{"compound": "hydroxylated m-HfO2(-111) with terminal and bridging OH coverages of 2.3 and 2.3 nm⁻²", "system": "surface Hf atom (bonded to 6 O, and to O of the adsorbate; 1.6 Å below the adsorbate-free surface's top heavy atom) beside intact adsorbed benzaldehyde, adsorption density 0.76 nm⁻²", "method": "PBEsol ΔSCF on r²SCAN+rVV10 geometries", "remark": "its lab check passed, but had no case like this; less sure for a transition metal in a compound", "Hf 4f7/2 binding energy shift relative to the substrate peak [eV]": 0.29}